Computed values

Crystal & Symmetry & Theory & Result \\
\hline
Y$_{4}$IrZn$_{3}$ & P4/mmm & r2SCAN meta-GGA & mean Bader charge (Y) 1.54 e; mean Bader charge (Ir) -2.06 e; mean Bader charge (Zn) -1.37 e \\
Sr$_{2}$BiFeO$_{6}$ & P2$_{1}$/c & r²SCAN+U & mean Bader charge (Sr) 1.63 e; mean Bader charge (Bi) 2.54 e; mean Bader charge (Fe) 1.95 e; mean Bader charge (O) -1.29 e \\
Ba$_{3}$IrO$_{6}$ & Fm$\bar{3}$m & r2SCAN meta-GGA & mean Bader charge (Ba) 1.58 e; mean Bader charge (Ir) 2.33 e; mean Bader charge (O) -1.18 e \\
CsLiY2Te4 & Cmcm & r²SCAN+rVV10 & mean Bader charge (Cs) 0.75 e; mean Bader charge (Li) 0.86 e; mean Bader charge (Y) 1.88 e; mean Bader charge (Te) -1.35 e \\
NiPt6Sb & Fmmm & r2SCAN meta-GGA & mean Bader charge (Ni) 0.41 e; mean Bader charge (Pt) -0.24 e; mean Bader charge (Sb) 1.02 e \\
Mo3Fe2N & P4132 & r2SCAN meta-GGA & mean Bader charge (Mo) 0.61 e; mean Bader charge (Fe) -0.13 e; mean Bader charge (N) -1.55 e \\
GdBi$_{3}$V$_{4}$O$_{16}$ & C222 & r2SCAN meta-GGA & mean Bader charge (Gd) 2.26 e; mean Bader charge (Bi) 2.16 e; mean Bader charge (V) 2.26 e; mean Bader charge (O) -1.11 e \\
YMg4Pt15 & P4/mmm & r2SCAN meta-GGA & mean Bader charge (Y) 1.78 e; mean Bader charge (Mg) 1.66 e; mean Bader charge (Pt) -0.56 e \\
Heusler Ni$_{2}$HfAl & - & r2SCAN meta-GGA & mean Bader charge (Ni) -1.41 e; mean Bader charge (Hf) 1.54 e; mean Bader charge (Al) 1.28 e \\
IOCl & P2$_{1}$/c & r²SCAN+rVV10 & mean Bader charge (I) 1.49 e; mean Bader charge (Cl) -0.49 e; mean Bader charge (O) -1.00 e \\
V$_{3}$Fe & P4/mmm & r2SCAN meta-GGA & mean Bader charge (V) 0.30 e; mean Bader charge (Fe) -0.91 e \\
C$_{10}$H$_{10}$Br$_{4}$I$_{2}$N$_{2}$O$_{2}$U & P$\bar{1}$ & r²SCAN+rVV10 & mean Bader charge (N) -1.35 e; mean Bader charge (H) 0.21 e; mean Bader charge (U) 2.78 e; mean Bader charge (C) 0.17 e; mean Bader charge (O) -0.93 e; mean Bader charge (I) 0.23 e \\
CsLu(SeO4)2 & P-3 & r2SCAN meta-GGA & mean Bader charge (Cs) 0.92 e; mean Bader charge (Lu) 2.33 e; mean Bader charge (Se) 3.03 e; mean Bader charge (O) -1.16 e \\
CrFe$_{3}$As$_{4}$ & Pm & r2SCAN meta-GGA & mean Bader charge (Cr) 0.92 e; mean Bader charge (Fe) 0.53 e; mean Bader charge (As) -0.63 e \\
NaTlN & C2/m & r2SCAN meta-GGA & mean Bader charge (Na) 0.81 e; mean Bader charge (Tl) -0.37 e; mean Bader charge (N) -0.45 e \\
YbRhGe & Pnma & r2SCAN meta-GGA & mean Bader charge (Yb) 1.40 e; mean Bader charge (Rh) -0.99 e; mean Bader charge (Ge) -0.41 e \\